Computed values

Calculations on the reaction Al(N(CH3)3)* → Al* + N(CH3)3* on Al/Ru-terminated RuAl(110) with RPBE//rev-vdW-DF2 yield an intrinsic activation energy of the surface step, from the adsorbed reactant of 0.92 eV.